DFT results

[r2SCAN meta-GGA] Ag at the Σ9 (221)[1-10] symmetric tilt grain boundary in bcc Mo, replacing Mo, 1.12 solute atoms per nm²: shortest Ag-Mo distance = 2.59 Å, Bader charge of the Ag solute = -0.76 e, expansion normal to the boundary, relative to the clean one = 0.02 Å